Computed values

Formula, Space group, Functional, Result
LaY2Au3, P4/mmm, r²SCAN, resistivity–mean free path product along the worst axis 20.8 ×10⁻¹⁶ Ω m²
Ru₂TeSe₃, No. 6, r2SCAN+rVV10, plasma energy ħω_p 0.96 eV; root-mean-square Fermi velocity 2.09 ×10⁵ m/s; product of resistivity and mean free path 148 ×10⁻¹⁶ Ω m²; smallest principal plasma frequency 0.76 eV; max. plasma freq. 1.20 eV; figure of merit ρλ along the optimal transport axis 111 ×10⁻¹⁶ Ω m²
Mn₂CaI₆, No. 162, r2SCAN+U+rVV10, heat of formation -1.17 eV per atom
Pd₂SrAsH, No. 63, r²SCAN, interband ε_2 at 0.5 eV 25; interband ε_2 at 0.75 eV 17; interband ε_2 at 1 eV 19; interband ε_2 at 1.25 eV 12; interband ε_2 at 1.5 eV 8.6; interband ε_2 at 2 eV 8.4